Simulation summary

When Sr3CrN3 (space group P6_3/m) is calculated with r2SCAN+Gutzwiller, the mass enhancement in the Gutzwiller approximation is 1.02, the γ per f.u. (Gutzwiller) is 3.7 mJ/(mol K²) and the Gutzwiller rms local moment √⟨m_z²⟩ at the most magnetic site is 1.592 μ_B.